Relaxed structures from a DFT study of Br on O's site in HfZrO4 (P-1)

They can include metastable forms and reference structures, such as a clean host or a free molecule. Learned potentials proposed many of the starting structures, and made any amorphous part.

A periodic cell (BrHf12O47Zr12, charge +2, net moment 1 μB), relaxed in DD-RSH-CAM with forces of up to 0.24 eV/Å left:
72
Lattice="-6.0065 5.1987 -5.2178 -6.0416 -5.2094 -5.2139 -3.3502 0.0228 10.493" pbc="T T T"
O -8.537 -0.807 -7.117
Zr -10.305 0.151 -6.61
Hf -7.433 -2.408 -6.313
Hf -7.382 2.786 -6.289
O -9.097 1.692 -6.043
O -10.929 -1.269 -5.276
O -6.349 -3.861 -5.113
O -6.235 1.303 -5.076
O -11.384 1.246 -5.038
O -8.137 -1.675 -4.44
O -8.13 3.493 -4.428
Hf -4.901 -2.511 -4.161
Hf -9.829 -2.811 -4.079
Hf -9.848 2.416 -4.116
Zr -7.002 -0.12 -3.675
Zr -12.052 -0.231 -3.605
O -8.671 0.928 -3.364
O -10.486 -1.338 -2.661
O -5.425 -1.24 -2.699
O -5.309 3.879 -2.696
O -5.666 -3.791 -2.472
O -5.802 1.382 -2.465
O -10.957 1.364 -2.418
O -7.684 -0.874 -1.791
O -2.538 -0.883 -1.806
O -7.619 4.325 -1.817
O -12.805 -0.891 -1.717
Zr -14.596 0.135 -1.503
Zr -9.36 0.233 -1.473
Zr -4.242 0.227 -1.49
Hf -6.461 2.815 -1.056
Hf -6.482 -2.368 -1.05
O -8.158 1.738 -0.756
O -3.094 1.771 -0.806
O -8.139 -3.517 -0.748
O -9.934 -1.303 -0.062
O -4.912 -1.268 -0.102
O -10.417 1.238 0.181
O -5.351 1.274 0.167
O -7.189 3.487 0.839
O -7.189 -1.747 0.85
Br -13.127 0.471 0.915
O -12.145 -1.924 0.952
Hf -8.885 -2.899 1.121
Hf -8.887 2.403 1.125
Zr -0.914 -0.219 1.517
Zr -10.799 -0.347 1.591
Zr -6.029 -0.205 1.555
O -2.573 0.921 1.846
O -7.77 -4.377 1.889
O -7.746 0.867 1.869
O -4.451 -1.331 2.529
O -9.464 -1.441 2.605
O -9.592 3.846 2.553
O -10.108 -3.897 2.763
O -10.032 1.306 2.787
O -4.888 1.349 2.77
O -6.724 -0.845 3.495
Zr -3.32 0.225 3.726
Zr -8.416 0.286 3.787
Hf -5.508 -2.337 4.164
Hf -5.531 2.8 4.204
O -7.443 -3.262 4.294
O -7.275 1.771 4.488
O -4.02 -1.282 5.154
O -9.215 -1.168 5.16
O -9.192 3.934 5.16
O -4.416 1.23 5.356
O -6.364 -1.777 6.09
Hf -7.988 2.404 6.399
Zr -5.169 -0.21 6.794
O -6.902 0.823 7.07
